Task: estimate the HSE06 hybrid DFT result for C on As's site next to a vacancy of As in zinc-blende AlAs (space group F-43m) (in its lowest form at each charge) (remark: the pair may not be bound; it may have changed its form; not checked against measurements).
Answer: thermodynamic transition level 0/-2 above the valence band edge for -2% biaxial strain on (001), in the most stable defect orientation 1.414 eV and Fermi level above EV at which the stable charge state changes between 0 and -2, for the lowest-energy defect orientation at -1% strain under uniaxial stress along [110] 1.592 eV

Task: estimate the B2GP-PLYP-D3(BJ)//ωB97X-D3(BJ) result for the gas-phase dissociative electron attachment e⁻ + HfCpBr → HfCp⁻ + Br (remark: not checked against measurements; a ground state's spin is unsure; spin-contaminated).
Answer: reaction threshold energy from thermochemistry at 0 K 4.59 eV

Q: What does PBEsol ΔSCF on r2SCAN+rVV10 geometries give for a C atom (in C4H9S; bonded to 2 H and 2 C; one of 2 alike) of reacted BuSH (split into C4H9S (on W) and H (on W)) on uncovered (110) face of tungsten (θ = 0.88 nm⁻²) (remark: its lab check passed, but had no case like this; other products may be lower)?
A: The binding energy of the C 1s photoemission line (zero at the Fermi level, calibrated using one measured line) is 284.77 eV.

Task: estimate the r2SCAN meta-GGA result for the B_Ge–N_Ge pair in diamond-cubic Ge (space group Fd-3m) (at the measured lattice, charge 0, atom: B with 3 Ge at 2.07 to 2.08 Å, part of the defect).
Answer: ground-state q_Bader(B) -0.25 e

Q: What does r2SCAN+rVV10 give for the band of the Mo-F stretch of F bonded to Mo (one mode per cell) at the reacting site after the step O-MoF5* + H2O → O-MoF4(OH)* + HF (earlier: MoF6 binds at O-H and loses F as HF) on α-Al2O3(0001) (hydroxylated, bridging OH: 15.3 nm⁻²) (simulation cell of 1.4 nm²) (remark: not checked against measurements; the product may have lower forms)?
A: The IR intensity per cell from the dynamic dipole normal to the surface is 16 km/mol.

Task: estimate the PBEsol on HSE06 geometries result for interstitial Au in monoclinic HfO2 (space group P21/c) (charge 0, spin 1/2, about C1 symmetry, nucleus: O with 4 Hf at 2.13 to 2.33 Å, 2.95 Å from the atom with the most spin) (remark: this charge is never the stable one; the sign means little, as η is near 1).
Answer: CQ(¹⁷O) 0.26 MHz

Q: What does ωB97M-V/SMD//B3LYP-D4 give for Ga–Sb bond oxidation in GaCl2(H2O)-SbH2 (GaSb cluster model) by aqueous H2O2 (explicit solvation by 3 extra waters, 1 molar etchant, oxidation in more than one elementary step) (remark: this method missed its lab check; includes the metal's uptake of water; the metal may hold too few waters)?
A: The ΔG of the reactant complex vs. separated reactants (25 °C) is 8.0 kJ mol⁻¹, the Gibbs energy of the intermediate relative to the separated reactants (with the bond whole and no new group other than water on the metal after the oxidant has split, 25 °C) is -260.3 kJ/mol, the Gibbs energy of the second transition state relative to the separated reactants (Ga-O forms and Ga-Sb breaks, 25 °C) is -252.4 kJ/mol and the Gibbs energy ΔG of the post-reactive complex relative to the reactants at infinite separation (25 °C) is -337.1 kJ mol⁻¹.

Q: What does RPBE on rescaled r2SCAN geometries give for a freestanding 0.47-nm-thick (10-10)-oriented thin film of Ru (space group P63/mmc) (conduction along [1-210] at 300 K, 4 layers of atoms, each face ending in Ru and cut 0.78 Å above the layer beneath) (remark: not checked against measurements)?
A: The ballistic conductance per unit width G/W is 8.90 G₀/nm, the ballistic conductance per unit cross-sectional area is 1.46 ×10¹⁵ S/m², the (G_bal/A)/(G_bal/A)_bulk is 1.01 and the σ/σ_bulk in the constant relaxation time approximation with τ = τ_bulk is 0.643.

Task: estimate the r2SCAN+rVV10//rev-vdW-DF2 result for the Rh(CH2CHCHCH2)* + O* → Rh(CH2CHCCH2)* + OH* step on the (211) surface of Rh (remark: the same calculation in rev-vdW-DF2 missed its lab check; the slab's lower magnetic state isn't used).
Answer: ΔE‡ from the separately adsorbed reactants 1.69 eV

Q: What does HSE06 on r2SCAN geometries give for an O atom (bonded to 2 In and 2 Zn; 3.84 Å from the defect) at an O vacancy (charge +2; the missing O was bonded to 1 In, 1 Ga and 2 Zn; nearest metals Zn at 2.2 Å, Zn at 2.4 Å, In at 2.4 Å, Ga at 3.0 Å and In at 3.6 Å) in InGaZnO4 in the amorphous phase (remark: such values missed their lab check; a learned potential made the glass; includes a lasting rearrangement of the glass)?
A: The C_Q (e²qQ/h) of ¹⁷O is 2.24 MHz.

Q: What does LAK ΔSCF on r2SCAN geometries give for a Ta atom (bonded to 3 O at 2.04 to 2.09 Å and 5 N at 2.09 to 2.52 Å; 0.5 Å outside the electrode's outer plane) in a stack of a-HfO2 between two TaN(001) contacts (4.8 extra O/nm²) (remark: atoms' shifts narrowly missed their lab check; one small model of the interface; the stack has a lower, rebuilt form)?
A: The Ta 4f binding energy relative to gas-phase TaF5 (solid referenced to the Fermi level, gas to the vacuum level) is -10.58 eV and the Ta 4f chemical shift from the mean binding energy in the electrode interior is 1.20 eV.

Q: What does LDA on PBEsol geometries give for the amorphous phase of Co35Al65 (melt-and-quench method) (remark: a learned potential made the glass)?
A: The density of states at the Fermi level is 0.50 states/(eV atom).

Q: What does PBEsol on r2SCAN geometries give for the (110) antiphase boundary in CdTe (space group F-43m) (offset in-plane from the ideal structure, biaxially tensile-strained by 2% parallel to the plane) (remark: not checked against measurements)?
A: The planar fault energy is 846 mJ/m².

Task: estimate the r2SCAN+rVV10 result for the etch step (*N)SiF3 + COF2(g) → *N(COF) + SiF4(g) (COF2 breaking the last Si-N back bond; once the site has reacted with 2 HF) on amorphous Si3N4 terminated with 4.3 F atoms and 4.3 NH groups per nm² (surface Si with pre-reaction bonds to F of 1.57, 1.58 and 1.58 Å and to N of 1.67 Å, of which the 1.67 Å one breaks, lateral cell area 1.16 nm²) (remark: its edge-sharing tetrahedra may be unusually reactive; one patch of a glass that a learned potential made; one site of one small amorphous model; the surface is metastable, as it has a lower form).
Answer: vibrational zero-point energy of the separated products relative to that of the separated reactants 0.00 eV

Task: estimate the HSE06+rVV10 on r2SCAN+rVV10 geometries result for one Sb atom on free-standing pristine monolayer 1T-ZrS2 (remark: the same calculation in r2SCAN+rVV10 missed its lab check; may not be converged).
Answer: binding energy at the most stable site, relative to the free atom (positive = bound) 0.39 eV and penetration transition-state energy vs. free atom 2.34 eV

Task: estimate the ωB97M-V/C-PCM//B3LYP-D4 result for the aqueous reaction H2O2 + H16Si10 (SMILES [SiH2]1[SiH]2[SiH2][SiH]3[SiH2][SiH]1[SiH2][SiH]([SiH2]2)[SiH2]3) → H2O + H16OSi10 (SMILES O[Si]12[SiH2][SiH]3[SiH2][SiH]([SiH2][SiH]([SiH2]3)[SiH2]1)[SiH2]2) (1 M undissociated species in pure water, implicit solvent only) (remark: checked against only a few measurements).
Answer: reaction free energy at 25 °C -392.3 kJ mol⁻¹

Task: estimate the HSE06 hybrid DFT result for an Al_Ti center in anatase (TiO2) (charge +1, spin 1, about Cs symmetry, nucleus: Ti with 6 O at 1.85 to 2.28 Å, 2.06 Å from the atom with the most spin) (remark: a lower, rearranged state exists).
Answer: p contribution to the site's PAW-sphere spin magnetisation -0.005 electrons and d contribution to the site's PAW-sphere spin magnetisation -0.036 electrons

Q: What does PBE0-D3(BJ) give for gaseous Cr(CO)5(OH2) (remark: a structure keeps a stray imaginary mode)?
A: The dipole moment μ is 5.23 D, the energy of the highest-lying occupied molecular orbital is -6.50 eV, the calculated ε_LUMO − ε_HOMO is 4.25 eV, the zero-point correction is 179.1 kJ mol⁻¹, the standard entropy S° at 298 K is 494 J/(mol K) and the wavenumber of the strongest IR-active mode in the harmonic approximation is 2062 cm-1.

Task: estimate the CCSD(T)//ωB97X-D3(BJ) result for the protolytic elimination of HF from MoF5 + HI to form MoF4I in the gas phase (remark: the same calculation in ωB97M-V missed its lab check on activation energies; its basis overbinds saddles with such heavy atoms, so the barrier is probably too low).
Answer: enthalpy of the doublet transition state relative to the separated reactants at 298 K 8.6 kJ mol⁻¹

Q: What does transition-state theory on optB88-vdW//r2SCAN+rVV10 give for the reaction O-H* + BCl3 → O-BCl2* + HCl on a-SiO2 (4.1 OH/nm²) (1.45 nm² surface unit cell, gas-phase pressure of 10 Pa) (remark: not checked against measurements; one patch of a glass that a learned potential made; the slab has a lower form)?
A: The Arrhenius activation energy for desorption of the gaseous product at 250 °C is 0.30 eV and the decadic logarithm of the rate constant for release of the gaseous product from the surface in s⁻¹ at 250 °C is 12.4.

Q: What does r2SCAN+rVV10 give for polar orthorhombic (Pca21) ZrO2 with Ge on 6.25% of the cation sites (epitaxial constraint: polar phase (001), biaxial strain -1%, orientation of lowest energy for this phase, 1 SQS, Zr30Ge2O64)?
A: The Bader charge of Ge (average) is 2.52 e, the Bader charge of Zr (average) is 2.69 e and the Bader charge of O (average) is -1.34 e.

Q: What does transition-state theory on optB88-vdW//r2SCAN+rVV10 give for the reaction O-H* + Ru(acac)3 → O-Ru(acac)2* + Hacac (Ru(acac)3 = tris(acetylacetonato)ruthenium) on amorphous WO3 with 4.1 OH/nm² (model of the native oxide on W) (1.46 nm² surface unit cell, gas-phase pressure of 10 Pa) (remark: r2SCAN+rVV10 missed its lab check on sticking probabilities; a higher saddle may lie on the way; an unconfirmed saddle; one patch of a glass that a learned potential made)?
A: The Arrhenius activation energy Ea with the adsorbed state as initial state, T = 250 °C is 0.83 eV, the log k (base 10, k in s⁻¹) for the surface reaction from the adsorbed state at 250 °C is 4.2 and the log10 of the reaction probability at 250 °C is -0.1.

Task: estimate the rev-vdW-DF2 result for the reaction SiHOH* → SiOH* + H* on Ru/Si-terminated CsCl-type RuSi(110).
Answer: d(Si–H) at the transition state for the bond being cleaved 2.43 Å, rigid-slab imaginary frequency at the first-order saddle point, given as a positive number 258 cm-1, net adsorbate charge at the transition state from Bader analysis -0.02 e and ZPE correction to Ea,fwd -0.05 eV

Task: estimate the r2SCAN+rVV10 on rescaled rev-vdW-DF2 geometries result for substitutional Sn at the Ni site 5.0 Å below the Ni/Si-terminated NiSi(010) surface (shortest axis b, longest axis c) (remark: the same calculation in rev-vdW-DF2 missed its lab check on pure metals).
Answer: substitution energy (Sn taken from solid α-Sn, Ni returned to ferromagnetic solid Ni) 4.21 eV